Calculated properties

## pristine tungsten (110) substrate, surface W atom (bonded to H and 10 W, and to C of the adsorbate; level with the adsorbate-free surface's top heavy atom; one of 2 alike) beside the adsorbed product of the step AlMe2(OiPr) → AlMe(OiPr)* + Me*, coverage 0.88 per nm²
r²SCAN ΔSCF on r²SCAN+rVV10 geometries results
remark: its lab check passed, but had no case like this; the product may have lower forms
W 4f7/2 core-level binding energy relative to EF (calibrated against one experimental peak): 31.24 eV
W 4f7/2 relative binding energy (substrate line set to zero): -0.15 eV
initial-state contribution to the W 4f7/2 core-level shift relative to the substrate peak: 0.01 eV
final-state contribution to the W 4f7/2 core-level shift relative to the substrate peak: -0.16 eV

## clean GaN(10-10) slab, W atom (bonded to 6 F, and to N of the surface) of intact adsorbed WF6, coverage 1.01 per nm²
PBEsol ΔSCF on r²SCAN+rVV10 geometries results
remark: its lab check passed, but had no case like this; partly dissociated, with a bond stretched by over 18%; its calibration, in a metal, may not carry over; less sure, as electrons probably drifted into a level that the hole pulls down; functionals disagree widely; less sure for a transition metal in a compound
binding energy Eb of the tungsten 4f7/2 level with respect to the vacuum level of the surface without adsorbates (calibrated to one measured line): 40.89 eV